DFT results

PtGa8O8 in Fm-3m by r2SCAN meta-GGA -> cell volume per atom 12.2 Å³/atom
hexagonal zirconium nickel arsenide (ZrNiAs) in P6₃/mmc by r2SCAN meta-GGA -> cell volume per atom 15.9 Å³/atom
monoclinic Cl3 Mo1 Se1 in C2/c by r2SCAN+U+rVV10 -> C11 35.7 GPa, C12 7.0 GPa, C13 18.0 GPa, C22 31.7 GPa, C23 5.8 GPa, C33 38.8 GPa
trigonal I1 O6 Pd1 Rb1 in P312 by r2SCAN meta-GGA -> formation energy from the elements -0.72 eV/atom
tetragonal barium cobalt phosphide (BaCo₂P₂) in I4/mmm by r2SCAN meta-GGA -> volume magnetization μ0M 0.14 T, spin polarisation at the Fermi level 41 %
YNi2 in P6/mmm by r2SCAN meta-GGA -> ε1 at 633 nm 2.7, imaginary part of the dielectric constant at a wavelength of 633 nm 28
Sc6BiAs2Te3 in C2/m by r2SCAN meta-GGA -> bare Drude plasma energy 2.45 eV, unscreened plasma energy (minimum over polarisation directions) 1.94 eV, lowest plasmon energy ħω_pl 16.53 eV, solar absorptivity of the opaque material 61 %, VLT (10 nm film) 43 %, hyperbolic spectral bandwidth Δ(ħω) 0.02 eV
monoclinic calcium zinc fluoride (CaZnF₄) in P2₁/c by r2SCAN meta-GGA -> theoretical E_gap 5.63 eV